Simulation summary

At the MS2 level, Ga₂AlAs₃ (gallium aluminum arsenide) (I4̄m2, no. 119) (+1.2% (001) biaxial strain) shows a calculated Eg^dir of 1.237 eV. At the r2SCAN level, SnHgCu₂Se₂S₂ (Fmm2, no. 42) (-0.8% (001) biaxial strain) shows a strain energy of 0.676 meV/atom and a half-trace of the in-plane stress tensor (compression negative) of -0.535 GPa. At the LDA level, intermetallic Ti₄RhCu (Cmmm, no. 65) shows an electronic density of states near the Fermi level (within about 0.2 eV) of 0.570 states/eV per atom. At the SevenNet-0 (machine-learned potential) level, CuFeAg₂P₂O₈ (P4̄, no. 81) (+3% strain along [001], no Poisson relaxation) (remark: doubtful: it relaxed to a cell whose proportions differ from the given one's by over 8%) shows a strain energy of 1.434 meV/atom and a uniaxial stress σ (positive in tension) of 1.044 GPa. At the PBEsol+DMFT level, intermetallic Sc₄RhAg₃ (P4/mmm, no. 123) shows a largest long-lived d-shell local moment in the paramagnetic state of 0.074 μB, a largest instantaneous d-electron local moment of 1.181 μB and a quasiparticle mass renormalisation of 1.019. According to PBEsol, NbWRuNi5 (Pmm2) (-3% biaxial strain in the (001) plane) has an electronic density of states near the Fermi level (within about 0.2 eV) of 1.167 states/eV per atom, a strain energy of 23.59 meV/atom and a half-trace of the in-plane stress tensor (compression negative) of -10.85 GPa. At the LDA level, C4H10Se (P1) (+1.5% biaxial strain in the (010) plane, other dimensions held) shows a direction-averaged hole mass mh (harmonic mean) of 4.029 m_0. According to mTASK, In4PAs2Sb (I-4) has a calculated energy band gap of 0.66 eV.